Computed values

formula	system	method	remark	number of contacts from film Sc to electrode Ti, normalized by interface area [per nm²]	d_min(Sc_film–Ti_electrode) [Å]	average Sc–Ti contact length (Sc in the film, Ti in the electrode) [Å]
shorted capacitor of wurtzite Al0.67Sc0.33N (0001) on Pt(111) and under Ti(0001)	8 cation planes thick, ordered alloy with zigzag chains of the rarer cation, fcc Pt and hcp Ti strained to fit the film, single domain, polarized away from the top interface, at the interface that the polarization points away from	r2SCAN+rVV10	not checked against measurements; an electrode reconstructed; an interface reacted	21.7	2.90	3.25